DFT results

Calculations on S on O's site in monoclinic HfO2 in P21/c (on the O site with 3 Hf neighbours at a mean 2.08 Å, net spin 1 μB at charge +5 and 0 μB at charge +4) with HISS (remark: it has rearranged away from the named sites; one charge is never the lowest (negative U); the same atoms are lower as another defect; an unsure charge correction; the host also self-traps holes; such values missed their lab check) yield an optical ionization energy (vertical) for hole detrapping from charge +5 of 2.27 eV.